Calculated properties

Q: What does PET-OMAD-S (machine-learned potential) give for MoTiHf2C4 in C2/m, monoclinic (-1.5% uniaxial strain parallel to [010])?
A: The volume is 11.0 Å3/atom.

Q: What does PET-OMat-S (machine-learned potential) give for TaTi2VO8 in Pmmm?
A: The K_0 is 203 GPa.

Task: estimate the PET-OMat-S (machine-learned potential) result for TiMoCo2 in Cmmm.
Answer: volume 13.0 Å3/atom

Task: estimate the LDA result for ordered Zn0.25Cd0.25Hg0.5S0.5Te0.5 in P3m1, trigonal ((0001) in-plane biaxial strain of +1%).
Answer: relative change in the (0001) interplanar spacing -0.761 %

Task: estimate the PET-OMat-S (machine-learned potential) result for Ga7P3Sb4 in R3m, rhombohedral.
Answer: K_0 53 GPa

Q: What does PET-OMat-S (machine-learned potential) give for ordered Ge0.375Si0.625 in Cm, monoclinic ((100) in-plane biaxial strain of +1.5%)?
A: The E(ε) − E(0) is 4.880 meV per atom and the mean in-plane stress (negative in compression) is 2.289 GPa.

Q: What does LDA (VWN) give for ZrTe2 in P-3m1, trigonal (in the PtTe2 lattice)?
A: The theoretical band gap E_g is 0.00 eV.

Task: estimate the HSE06@PBE result for MgO in Pm-3n, cubic.
Answer: theoretical minimum direct band gap 4.447 eV
Experimentally, MgO (rock-salt, Fm-3m) has a band gap of 7.8 eV (approximate).

Q: What does PET-MAD-S 1.6+D3(BJ) (machine-learned potential) give for ordered TlGaS0.75Se1.25 in P3m1, trigonal ((0001) in-plane biaxial strain of +1%)?
A: The volume is 26.7 Å3/atom.

Task: estimate the HSE03 result for Hf3ZrO8 in C2/c.
Answer: theoretical band gap E_g 5.76 eV

Task: estimate the PET-MAD-S 1.6 (machine-learned potential) result for ordered W0.25Mo0.75N in P63mc, hexagonal ((0001) in-plane biaxial strain of -1%).
Answer: volume 9.9 Å3/atom

Q: What does PW91 give for AlGaBP3 in C2221, orthorhombic?
A: The CBM effective mass is 0.34 m_0.